DFT results

When C8H18Cl3FeN2O6 (C2, No. 5) is calculated with r2SCAN+U+rVV10, the C 2p PDOS per atom integrated over occupied states is 2.6, the occupied C 2p band centre relative to the VBM is -5.26 eV, the O 2p PDOS per atom integrated over occupied states is 4.8, the occupied O 2p band centre relative to the VBM is -3.77 eV, the Cl 3p PDOS per atom integrated over occupied states is 5.6 and the occupied Cl 3p band centre relative to the VBM is -0.94 eV.

When KPbPS4 (Pnma) is calculated with r2SCAN+rVV10, the K 3p PDOS per atom integrated over occupied states is 6.0, the occupied K 3p band centre relative to the VBM is -13.00 eV, the Pb 6s PDOS per atom integrated over occupied states is 2.0, the occupied Pb 6s band centre relative to the VBM is -6.40 eV, the Pb 6p PDOS per atom integrated over occupied states is 1.4 and the P 3p PDOS per atom integrated over occupied states is 2.8.

When LaNiZn2Ga (Imm2) is calculated with r2SCAN, the Zn 3d PDOS per atom integrated over occupied states is 9.9, the zinc 3d band centre (filled states only, Fermi level at zero) is -7.33 eV, the Ga 4s PDOS per atom integrated over occupied states is 1.4, the gallium 4s band centre (filled states only, Fermi level at zero) is -6.38 eV, the Ga 4p PDOS per atom integrated over occupied states is 2.8 and the gallium 4p band centre (filled states only, Fermi level at zero) is -2.59 eV.

We ran r2SCAN on GeNbPt2 (Pmma, No. 51) and found that its Ge 4p PDOS per atom integrated over occupied states is 2.7 and its germanium 4p band centre (filled states only, Fermi level at zero) is -4.04 eV.

When C12H19NNiSi (P-1, No. 2) is calculated with r2SCAN+rVV10, the N 2p PDOS per atom integrated over occupied states is 3.0, the occupied N 2p band centre relative to the VBM is -4.66 eV, the H 1s PDOS per atom integrated over occupied states is 0.6, the occupied H 1s band centre relative to the VBM is -5.71 eV, the Ni 3d PDOS per atom integrated over occupied states is 8.7 and the occupied Ni 3d band centre relative to the VBM is -1.63 eV.

When Ca2O6RuSn (P21/c, No. 14) is calculated with r2SCAN, the Sn 5s PDOS per atom integrated over occupied states is 0.6, the occupied Sn 5s band centre relative to the VBM is -8.29 eV, the Sn 5p PDOS per atom integrated over occupied states is 0.9, the occupied Sn 5p band centre relative to the VBM is -5.76 eV, the Ru 4d PDOS per atom integrated over occupied states is 5.9 and the occupied Ru 4d band centre relative to the VBM is -3.77 eV.

When C14H20ClIrN2S (P-1, No. 2) is calculated with r2SCAN+rVV10, the N 2p PDOS per atom integrated over occupied states is 3.5, the occupied N 2p band centre relative to the VBM is -6.10 eV, the H 1s PDOS per atom integrated over occupied states is 0.7, the occupied H 1s band centre relative to the VBM is -5.89 eV, the Ir 5d PDOS per atom integrated over occupied states is 7.6 and the occupied Ir 5d band centre relative to the VBM is -1.58 eV.

We ran r2SCAN on Co5Mn6Rh (Immm, No. 71) and found that its Mn 3d PDOS per atom integrated over occupied states is 5.7, its manganese 3d band centre (filled states only, Fermi level at zero) is -2.15 eV, its Co 3d PDOS per atom integrated over occupied states is 7.9, its cobalt 3d band centre (filled states only, Fermi level at zero) is -1.77 eV, its Rh 4d PDOS per atom integrated over occupied states is 8.4 and its rhodium 4d band centre (filled states only, Fermi level at zero) is -3.03 eV.

We ran r2SCAN+rVV10 on ordered Ba1.5Sr1.5BiN (P63/mmc, No. 194) and found that its Ba 5p PDOS per atom integrated over occupied states is 5.9, its occupied Ba 5p band centre relative to the VBM is -13.26 eV, its Bi 6s PDOS per atom integrated over occupied states is 1.8, its occupied Bi 6s band centre relative to the VBM is -9.85 eV, its Bi 6p PDOS per atom integrated over occupied states is 4.8 and its occupied Bi 6p band centre relative to the VBM is -1.40 eV.

We ran r2SCAN+U on Ge2MnO7Ra2 (P-421m, No. 113) and found that its Mn 3d PDOS per atom integrated over occupied states is 5.2, its occupied Mn 3d band centre relative to the VBM is -2.07 eV, its Ge 4s PDOS per atom integrated over occupied states is 0.5, its occupied Ge 4s band centre relative to the VBM is -7.67 eV, its Ge 4p PDOS per atom integrated over occupied states is 1.0 and its occupied Ge 4p band centre relative to the VBM is -4.67 eV.

We ran r2SCAN+rVV10 on C8H24Cl4N2Pb (Cmc21, No. 36) and found that its Pb 6p PDOS per atom integrated over occupied states is 1.0, its occupied Pb 6p band centre relative to the VBM is -2.87 eV, its C 2p PDOS per atom integrated over occupied states is 3.1, its occupied C 2p band centre relative to the VBM is -4.59 eV, its Cl 3p PDOS per atom integrated over occupied states is 5.6 and its occupied Cl 3p band centre relative to the VBM is -1.90 eV.

We ran r2SCAN+rVV10 on C12H18N2O4 (P21) and found that its C 2p PDOS per atom integrated over occupied states is 2.7, its occupied C 2p band centre relative to the VBM is -4.84 eV, its H 1s PDOS per atom integrated over occupied states is 0.7, its occupied H 1s band centre relative to the VBM is -4.98 eV, its O 2p PDOS per atom integrated over occupied states is 4.5 and its occupied O 2p band centre relative to the VBM is -3.26 eV.